First-principles data

Compound  Space group  Method  Remark  Result
Sn₂Ta₂O₇ (tin tantalum oxide)  Fd-3m, no. 227  r²SCAN  -  G-modulus 92 GPa; Young's modulus of elasticity 234 GPa
KInHfTeSe6  P312  r2SCAN+rVV10  -  ΔHf -0.9 eV/atom
defect chalcopyrite ZnAl₂Te₄  -  r2SCAN+rVV10  -  volume per atom 30 Å³/atom
Ho₂ScHfRe₆Os₂  P3m1, no. 156  r²SCAN  4f levels left out  calculated Eg 0.0 eV